Computed values

| compound | system | method | remark | segregation energy relative to the most stable bulk Ru site (negative = bound) [eV] |
|---|---|---|---|---|
| C interstitial at the 53° asymmetric GB (12 -10 -2 3)/(-4 -6 10 13) in hcp Ru | 123 sites prescreened with a machine-learned potential, this one at rank 90 from the most stable, 0.77 solute atoms per square nanometre | RPBE | not checked against measurements | -0.14 |